Calculated properties

Formula	Symmetry	Method	Volume per atom [A^3/atom]
Mg2SO	Cmmm	SCAN+rVV10	17.1